Computed values

Q: What does HSE06 give for a vacancy of O in rutile TiO2 (space group P42/mnm) (charge +1, spin 1/2, about Cs symmetry, nucleus: Ti with 5 O at 1.75 to 1.98 Å, 2.84 Å from the atom with the most spin) (remark: not checked against measurements; the defect's images may have set the spin's place; its structure isn't quite that of the measured centre)?
A: The quadrupole coupling constant eQV_zz/h for titanium-47 is 50.0 MHz and the η is 0.83.